Simulation summary

| crystal | symmetry | system | functional | remark | binding energy (positive if they attract) (C_O(+6) + Zr_Hf(0) → C_O–Zr_Hf(+6)) [eV] |
|---|---|---|---|---|---|
| monoclinic hafnia | P2_1/c | carbon–zirconium defect pair (C_O–Zr_Hf) | r²SCAN | C_O–Zr_Hf(+6) has rearranged away from the named sites; C_O–Zr_Hf(+6) may not be converged; the host may rearrange around C_O(+6); C_O(+6) may not be converged | 0.00 |